harmonic transition-state theory on RPBE//rev-vdW-DF2 gives Al–CH3 bond cleavage in adsorbed Al(CH3) to give adsorbed fragments on Rh(111) a log10 of the forward rate constant in s⁻¹ (200 °C) of -2.6, a log10 of the forward rate constant in s⁻¹ (300 °C) of -0.1, a log10 of the forward rate constant in s⁻¹ (400 °C) of 1.6 and a log10 of the backward rate constant in s⁻¹ (300 °C, per site at unit coverages) of 10.4.

harmonic transition-state theory on RPBE//rev-vdW-DF2 predicts that CCHCO(a) → CHC(a) + CO(a) on the nickel (111) surface has a log10 of the forward rate constant in s⁻¹ (200 °C) of 10.1, a log10 of the forward rate constant in s⁻¹ (300 °C) of 10.8, a log10 of the forward rate constant in s⁻¹ (400 °C) of 11.2 and a log10 of the backward rate constant in s⁻¹ (300 °C, per site at unit coverages) of 0.3.

harmonic transition-state theory on rev-vdW-DF2 gives CH3F(a) → CH3(a) + F(a) on the Si-terminated (112) face of the tetragonal polymorph of WSi2 (remark: this method missed its lab check on barriers) a log10 of the forward rate constant in s⁻¹ (200 °C) of 7.6, a log10 of the forward rate constant in s⁻¹ (300 °C) of 8.4, a log10 of the forward rate constant in s⁻¹ (400 °C) of 8.9, a log10 of the backward rate constant in s⁻¹ (300 °C, per site at unit coverages) of -17.3 and a log10 of the reaction probability per collision from the gas (300 °C) of -3.9.

harmonic transition-state theory on r2SCAN+rVV10//rev-vdW-DF2 gives the surface reaction SiF2_ads → SiF_ads + F_ads on single-crystal Ru(0001) (remark: the same calculation in rev-vdW-DF2 missed its lab check on barriers) a log10 of the forward rate constant in s⁻¹ (200 °C) of 1.6, a log10 of the forward rate constant in s⁻¹ (300 °C) of 3.5, a log10 of the forward rate constant in s⁻¹ (400 °C) of 4.9, a log10 of the backward rate constant in s⁻¹ (300 °C, per site at unit coverages) of 8.0 and a log10 of the reaction probability per collision from the gas (300 °C) of 0.0.

harmonic transition-state theory on RPBE//rev-vdW-DF2 gives the Ir(111) surface reaction Ir(acac)3* + O* → Ir(CH3C(O)CC(CH3)O)(acac)2* + OH* (acac: acetylacetonate) (remark: the barrier may be far too high, as the path may not begin at the reactant's lowest pose) a log10 of the forward rate constant in s⁻¹ (200 °C, per site at unit coverages) of 2.3, a log10 of the forward rate constant in s⁻¹ (300 °C, per site at unit coverages) of 4.3, a log10 of the forward rate constant in s⁻¹ (400 °C, per site at unit coverages) of 5.7 and a log10 of the backward rate constant in s⁻¹ (300 °C, per site at unit coverages) of 6.4.

harmonic transition-state theory on rev-vdW-DF2 gives the bond-breaking step that turns adsorbed CH3CHNCH3 into adsorbed CH3CNCH3 plus hydrogen adatom on Al/Ni-terminated NiAl(110) (remark: this method missed its lab check on barriers) a log10 of the forward rate constant in s⁻¹ (200 °C) of 7.3, a log10 of the forward rate constant in s⁻¹ (300 °C) of 7.9, a log10 of the forward rate constant in s⁻¹ (400 °C) of 8.4, a log10 of the backward rate constant in s⁻¹ (300 °C, per site at unit coverages) of 7.2 and a log10 of the reaction probability per collision from the gas (300 °C) of -0.5.

harmonic transition-state theory on optB88-vdW//rev-vdW-DF2 gives the bond-breaking step that turns adsorbed CHC into adsorbed C2 plus hydrogen adatom on Co/Si-terminated CoSi2(110) (remark: the same calculation in rev-vdW-DF2 missed its lab check on barriers) a log10 of the forward rate constant in s⁻¹ (200 °C) of 0.6, a log10 of the forward rate constant in s⁻¹ (300 °C) of 2.9, a log10 of the forward rate constant in s⁻¹ (400 °C) of 4.4 and a log10 of the backward rate constant in s⁻¹ (300 °C, per site at unit coverages) of 5.7.

harmonic transition-state theory on RPBE//rev-vdW-DF2 gives the bond-breaking step that turns adsorbed CHNH into adsorbed HCN plus hydrogen adatom on Al/Rh-terminated RhAl(110) (remark: further bonds break past the saddle) a log10 of the forward rate constant in s⁻¹ (200 °C) of 2.0, a log10 of the forward rate constant in s⁻¹ (300 °C) of 4.2, a log10 of the forward rate constant in s⁻¹ (400 °C) of 5.7 and a log10 of the backward rate constant in s⁻¹ (300 °C, per site at unit coverages) of 4.2.

harmonic transition-state theory on rev-vdW-DF2 predicts that the reaction Ti(NH3)CpCl3* → TiCpCl3* + NH3* on N/Ti-terminated TiN(100) (remark: this method missed its lab check on barriers) has a log10 of the forward rate constant in s⁻¹ (200 °C) of 10.2, a log10 of the forward rate constant in s⁻¹ (300 °C) of 10.7, a log10 of the forward rate constant in s⁻¹ (400 °C) of 11.0 and a log10 of the backward rate constant in s⁻¹ (300 °C, per site at unit coverages) of 9.4.

harmonic transition-state theory on rev-vdW-DF2 predicts that the bond scission of adsorbed CCCCC that gives CCC* and C2* on the Si-terminated (10-12) surface of NbSi2 (remark: this method missed its lab check on barriers; the surface itself rearranges) has a log10 of the forward rate constant in s⁻¹ (200 °C) of 3.2, a log10 of the forward rate constant in s⁻¹ (300 °C) of 4.9, a log10 of the forward rate constant in s⁻¹ (400 °C) of 6.2 and a log10 of the backward rate constant in s⁻¹ (300 °C, per site at unit coverages) of 1.4.

harmonic transition-state theory on RPBE//rev-vdW-DF2 predicts that NH2* → NH* + H* on the Si-terminated TaSi2(10-12) surface (remark: the surface itself rearranges) has a log10 of the forward rate constant in s⁻¹ (200 °C) of -0.5, a log10 of the forward rate constant in s⁻¹ (300 °C) of 1.9, a log10 of the forward rate constant in s⁻¹ (400 °C) of 3.6 and a log10 of the backward rate constant in s⁻¹ (300 °C, per site at unit coverages) of 0.2.

harmonic transition-state theory on optB88-vdW//rev-vdW-DF2 predicts that the reaction Ti(N(CH3)2)3(Cp)* + H* → Ti(N(CH3)2)2(Cp)* + HN(CH3)2* on Si-terminated C54-TiSi2(111) (remark: the same calculation in rev-vdW-DF2 missed its lab check on barriers; the saddle is only one stage's, and another may be higher; DFT didn't follow the whole path) has a log10 of the forward rate constant in s⁻¹ (200 °C, per site at unit coverages) of 5.5, a log10 of the forward rate constant in s⁻¹ (300 °C, per site at unit coverages) of 7.0, a log10 of the forward rate constant in s⁻¹ (400 °C, per site at unit coverages) of 8.1 and a log10 of the backward rate constant in s⁻¹ (300 °C, per site at unit coverages) of 3.4.

harmonic transition-state theory on RPBE//rev-vdW-DF2 gives the dissociation of adsorbed CNC(CH3)NC into adsorbed CNC(CH2)NC and H on Co(0001) a log10 of the forward rate constant in s⁻¹ (200 °C) of -9.2, a log10 of the forward rate constant in s⁻¹ (300 °C) of -5.5, a log10 of the forward rate constant in s⁻¹ (400 °C) of -3.0 and a log10 of the backward rate constant in s⁻¹ (300 °C, per site at unit coverages) of 0.4.

harmonic transition-state theory on optB88-vdW//rev-vdW-DF2 gives MoO2I2(a) + BH2(a) → MoO2I(a) + BH2I(a) on a Mo(110) surface (remark: the same calculation in rev-vdW-DF2 missed its lab check on barriers; no saddle, and the path may rise further; a reactant or product has no intact minimum) a log10 of the forward rate constant in s⁻¹ (200 °C, per site at unit coverages) of -3.3, a log10 of the forward rate constant in s⁻¹ (300 °C, per site at unit coverages) of -0.6 and a log10 of the forward rate constant in s⁻¹ (400 °C, per site at unit coverages) of 1.3.

harmonic transition-state theory on rev-vdW-DF2 predicts that CH3CH2CH* → CH3CH2C* + H* on the Si-terminated Mo3Si(110) surface (remark: this method missed its lab check on barriers) has a log10 of the forward rate constant in s⁻¹ (200 °C) of 9.9, a log10 of the forward rate constant in s⁻¹ (300 °C) of 10.4, a log10 of the forward rate constant in s⁻¹ (400 °C) of 10.8 and a log10 of the backward rate constant in s⁻¹ (300 °C, per site at unit coverages) of 11.5.

harmonic transition-state theory on optB88-vdW//rev-vdW-DF2 gives the reaction Cu(acac)2* → Cu(acac)* + acac* on Al-terminated θ-CuAl2(001) precovered with 5.5 C2H5 per nm² (1.83 nm² cell, acac: acetylacetonate) (remark: the same calculation in rev-vdW-DF2 missed its lab check on clean surfaces' barriers; the surface itself rearranges; it may split as it lands; the layer rearranges into a higher form than its reference, and a lower one may exist; getting through the layer probably has a higher barrier; may be too fast, as any rise to the separated fragments isn't counted) a log10 of the forward rate constant in s⁻¹ (200 °C) of 10.0, a log10 of the forward rate constant in s⁻¹ (300 °C) of 9.9 and a log10 of the forward rate constant in s⁻¹ (400 °C) of 9.8.